DFT results

hexagonal La<sub>2</sub>O<sub>3</sub>(0001) hydroxylated to 10.0 OH groups per nm², band of the bend of OH bonded to three La (mixed with the bend of OH bonded to Hf and two La; the 2nd highest in wavenumber of 4 such; 2 modes per cell) at the reacting site before the step O-H* + O-HfCl3* → (O)2HfCl2* + HCl (earlier: HfCl4 binds at O-H and loses Cl as HCl), cell area 1.2 nm² / DFT (PBEsol) (remark: not checked against measurements; one of several forms of this termination; rough, from few k-points) / IR band intensity per simulation cell (sum over both field directions parallel to the surface) 210 km/mol
near-interfacial Ge_i defect in a heterostructure of HfO<sub>2</sub>/SiO<sub>2</sub> on Si<sub>0.75</sub>Ge<sub>0.25</sub>(001) epitaxially strained to Si, 1.4 Å into the amorphous SiO2 from interface 4, the lower (001) face of Si0.75Ge0.25 against SiO2, bonded to 3 O at charge +2, bonded to 1 H + 1 O + 2 Si at charge 0 / HSE06 hybrid DFT (remark: one site in one model; one charge is only metastable; the defect moves or rebonds away from this site; not converged with the cell's size; its depth differs with its charge; this method missed its lab check; includes rebonding) / vertical trap level above E<sub>V</sub> of Si<sub>0.75</sub>Ge<sub>0.25</sub>, charge state +1 → 0 0.62 eV / relaxation energy after the vertical transition from charge +1 to 0 2.60 eV / configuration-coordinate difference ΔQ between the +1 and 0 charge states 33.0 amu^½ Å
CH<sub>3</sub>CHCHC* → CH<sub>2</sub>CHCHC* + H* step on a θ-CuAl<sub>2</sub>(101) slab with mixed Al/Cu termination / harmonic transition-state theory on optB88-vdW//rev-vdW-DF2 (remark: the same calculation in rev-vdW-DF2 missed its lab check on barriers) / decadic logarithm of the forward rate coefficient in s⁻¹ at 200 °C 0.3 / decadic logarithm of the forward rate coefficient in s⁻¹ at 300 °C 2.5 / decadic logarithm of the forward rate coefficient in s⁻¹ at 400 °C 4.0
Co(CO)3(NO) adsorbed on Si-terminated CoSi2(111) precovered with 3.6 CO per nm², 1.12 nm² cell / RPBE//rev-vdW-DF2 (remark: the same calculation in rev-vdW-DF2 missed its lab check on clean surfaces; it binds differently on the clean surface) / shift in adsorption energy vs. the clean surface (positive if weaker) 0.77 eV